formula  symmetry  method  result  observed
ThAsS  P4/nmm  PBE  crystal density 8.33 g/cm^3; E_compound − E_competing phases -28 meV atom⁻¹; cohesive energy E_c 5.66 eV/atom; Fermi-level density of states 0.35 per eV per atom  -
CaFeON  C2  r2SCAN  crystal density 3.99 g/cm^3; cohesive energy E_c 5.02 eV/atom  -
RhAsTe  Pca21  r²SCAN+rVV10  crystal density 8.57 g/cm^3; E_compound − E_competing phases -43 meV atom⁻¹; cohesive energy E_c 4.37 eV/atom  RhAsTe (pyrite type, Pa-3): density 8.66 g/cm³ (298 K, X-ray density)
KLiZrF6  Immm  r2SCAN  crystal density 3.21 g/cm^3; E_compound − E_competing phases 28 meV atom⁻¹; cohesive energy E_c 5.16 eV/atom  -
Mg5Hg3F12  P-31m  r2SCAN  crystal density 4.77 g/cm^3; cohesive energy E_c 4.11 eV/atom  -
GaCl  Fm-3m  PBE  crystal density 3.08 g/cm^3; E_compound − E_competing phases 90 meV atom⁻¹; cohesive energy E_c 2.74 eV/atom  -
Tl2SnTe2  Cm  LDA  crystal density 8.56 g/cm^3  -
NaOsF6  Fm-3m  r2SCAN  crystal density 3.79 g/cm^3; E_compound − E_competing phases 7 meV atom⁻¹; cohesive energy E_c 4.15 eV/atom  -
CaReO3  Pnma  PBEsol  crystal density 7.95 g/cm^3  -
TiCuSiP  P4/nmm  r2SCAN  crystal density 5.20 g/cm^3; E_compound − E_competing phases 69 meV atom⁻¹; cohesive energy E_c 4.77 eV/atom; Fermi-level density of states 0.22 per eV per atom  -
TcCl4  Cmce  r²SCAN+rVV10  crystal density 3.48 g/cm^3; E_compound − E_competing phases 61 meV atom⁻¹; cohesive energy E_c 3.36 eV/atom  TcCl4 (Pbca): density 3.3 g/cm³
Cs2CoSiO4  Cmc2_1  r²SCAN+U  crystal density 4.66 g/cm^3; E_compound − E_competing phases -27 meV atom⁻¹  -
NiP2  Pnma  PBE  crystal density 4.42 g/cm^3; E_compound − E_competing phases 60 meV atom⁻¹; cohesive energy E_c 4.25 eV/atom; Fermi-level density of states 0.14 per eV per atom  NiP2 (phase not stated): density 4.7 g/cm³ (synthesised at 65 kbar)
NdHg6As  P4/nmm  r2SCAN  crystal density 10.94 g/cm^3; E_compound − E_competing phases 63 meV atom⁻¹; Fermi-level density of states 0.28 per eV per atom  -
Rb2LiAlF6  P-3m1  r2SCAN  crystal density 3.63 g/cm^3  -
EuIr4Al  Cmmm  r2SCAN  crystal density 15.18 g/cm^3; E_compound − E_competing phases 241 meV atom⁻¹; cohesive energy E_c 6.11 eV/atom; Fermi-level density of states 1.18 per eV per atom  -
Sc2Hf2Ru7As6  Fmmm  r2SCAN  crystal density 10.01 g/cm^3; cohesive energy E_c 5.62 eV/atom; Fermi-level density of states 0.624 per eV per atom  -
Tl2AgBSe4  P-1  r²SCAN+rVV10  crystal density 6.89 g/cm^3; E_compound − E_competing phases 48 meV atom⁻¹; cohesive energy E_c 3.37 eV/atom  -
P8Cl  C2/m  r²SCAN+rVV10  crystal density 2.52 g/cm^3; cohesive energy E_c 3.41 eV/atom  -
CrSi2-type TaGe2  -  r2SCAN  crystal density 11.26 g/cm^3; E_compound − E_competing phases 26 meV atom⁻¹; cohesive energy E_c 5.44 eV/atom; Fermi-level density of states 0.39 per eV per atom  density 11.28 g/cm³ (CrSi2 type, pycnometric)
V4Al  I4/mmm  r2SCAN  crystal density 5.44 g/cm^3; cohesive energy E_c 4.62 eV/atom; Fermi-level density of states 0.74 per eV per atom  -
Ba3BiMnF5  R-3m  r2SCAN  crystal density 5.63 g/cm^3; cohesive energy E_c 4.84 eV/atom  -
Ca2Pt2In  C2/c  r2SCAN  crystal density 8.58 g/cm^3; E_compound − E_competing phases -34 meV atom⁻¹; cohesive energy E_c 4.57 eV/atom; Fermi-level density of states 0.32 per eV per atom  -
EuHgPb  P63mc  r²SCAN+rVV10  crystal density 10.92 g/cm^3; E_compound − E_competing phases -16 meV atom⁻¹; cohesive energy E_c 2.68 eV/atom; Fermi-level density of states 0.15 per eV per atom  -
PdRhSe2I2  C2/m  rev-vdW-DF2  crystal density 6.40 g/cm^3; Fermi-level density of states 0.30 per eV per atom  -
FeCo  P4/nmm  r2SCAN  crystal density 8.35 g/cm^3; E_compound − E_competing phases 30 meV atom⁻¹; cohesive energy E_c 4.88 eV/atom; Fermi-level density of states 0.35 per eV per atom  FeCo (wairauite, Pm-3m): density 8.23 g/cm³ (calculated from X-ray cell)
Y2Mn3Fe  C2/m  PBE  crystal density 6.64 g/cm^3; E_compound − E_competing phases 80 meV atom⁻¹; cohesive energy E_c 4.11 eV/atom; Fermi-level density of states 1.04 per eV per atom  -
RbYbSe2  R-3m  r2SCAN  crystal density 5.70 g/cm^3; E_compound − E_competing phases -13 meV atom⁻¹; cohesive energy E_c 3.75 eV/atom; Fermi-level density of states 0.77 per eV per atom  -
Sc3SnC  Pm-3m  r2SCAN  crystal density 4.77 g/cm^3; cohesive energy E_c 5.49 eV/atom; Fermi-level density of states 0.507 per eV per atom  -
NbB  Pnma  r2SCAN  crystal density 7.53 g/cm^3; E_compound − E_competing phases 5 meV atom⁻¹; cohesive energy E_c 7.16 eV/atom; Fermi-level density of states 0.20 per eV per atom  NbB (δ, orthorhombic, Cmcm): density 7.57 g/cm³ (theoretical density from lattice)
Ca6PtI10  P-1  r²SCAN+rVV10  crystal density 4.35 g/cm^3; cohesive energy E_c 3.63 eV/atom  -
thortveitite-type Zn2V2O7  -  PBE  crystal density 3.97 g/cm^3; E_compound − E_competing phases 33 meV atom⁻¹; cohesive energy E_c 5.19 eV/atom  -